DFT results

Compound  Case  Method  Remark  Log10 of the uptake rate on Cu(111) over that on Al2O3 (150 °C)
bare Cu(111) surface relative to amorphous Al<sub>2</sub>O<sub>3</sub> with 7.2 OH nm⁻²  initial uptake of tetrakis(tert-butoxo)hafnium with no inhibitor, partial pressure of the precursor: 10 Pa  transition-state theory on optB88-vdW//r2SCAN+rVV10 (no better than guessing on published processes)  r2SCAN+rVV10 missed its lab check on sticking probabilities; first steps on ideal surfaces, not a film's selectivity; one patch of a glass that a learned potential made; the slab has a lower form; this approach missed its lab check on selectivity; uptake on Al2O3 is rough  -0.5